{"formula": "SnTlSbBr₆", "sg": "P312", "case": "biaxial ε_∥ = -3.6%, (0001) plane", "xc": "WC", "calculated energy band gap [eV]": 1.87}